Simulation summary

[ωB97X-D3(BJ)] gaseous Fe(CO)4(NMe3)⁺, doublet, cation of: tetracarbonyl(trimethylamine)iron: distance from the Fe centre to the nearest ligand C atom = 1.851 Å, center-to-ligand d_max(Fe–C) = 1.923 Å, distance between the iron and nitrogen atoms = 2.083 Å, narrowest C–Fe–C angle = 87 °, largest angle subtended at Fe by two C atoms = 165 °, narrowest C–Fe–N angle = 92 °